We ran r2SCAN on NbVAu2 [#123] (-1.5% biaxial strain in the (110) plane) and found that its lowest zone-center optical phonon frequency (negative if imaginary) is 79.81 cm-1.
We ran r2SCAN on LaYTa2O8 [P2] (-1.2% biaxial strain in the (001) plane) and found that its lowest zone-center optical phonon frequency (negative if imaginary) is 110.8 cm-1, its relative permittivity εr (electronic contribution, averaged over directions) is 4.347 and its orientationally averaged refractive index in the long-wavelength limit is 2.085.
When LaFeGa5 [#123] (on the lattice of ScFeGa5) is calculated with PBEsol, the lowest zone-center optical phonon frequency (negative if imaginary) is 84.64 cm-1.
We ran r2SCAN on SrCa4CdSe6 [C2/m] (-2.4% biaxial strain in the (010) plane) and found that its lowest zone-center optical phonon frequency (negative if imaginary) is 51.66 cm-1, its relative permittivity εr (electronic contribution, averaged over directions) is 5.548 and its orientationally averaged refractive index in the long-wavelength limit is 2.356.
We ran r2SCAN on Nb2Pd [Fmmm] (+1% biaxial strain in the (100) plane) and found that its lowest zone-center optical phonon frequency (negative if imaginary) is 74.45 cm-1.
We ran PBEsol on ordered GaP0.25As0.5Sb0.25 [#115] and found that its lowest zone-center optical phonon frequency (negative if imaginary) is 51.44 cm-1.
When ordered Ta0.125Nb0.875 [#123] is calculated with GFN1-xTB (tight binding), the lowest zone-center optical phonon frequency (negative if imaginary) is 84.77 cm-1.
We ran PBEsol on ordered K1.5Rb0.5GeAs2 [#8] (+1% uniaxial strain along [100]) and found that its lowest zone-center optical phonon frequency (negative if imaginary) is 56.65 cm-1.
When dibarium nitride [#129] is calculated with HSE06, the lowest zone-center optical phonon frequency (negative if imaginary) is 29.64 cm-1.
When Ga6AsP3Sb2 [#1] is calculated with PBEsol, the lowest zone-center optical phonon frequency (negative if imaginary) is 56.53 cm-1.
We ran PET-OMat-S (machine-learned potential) on LaPd5Al2 [#139] and found that its lowest zone-center optical phonon frequency (negative if imaginary) is 73.98 cm-1.
We ran GFN1-xTB (tight binding) on In3Ga2B2As7 [#160] and found that its lowest zone-center optical phonon frequency (negative if imaginary) is -46.80 cm-1.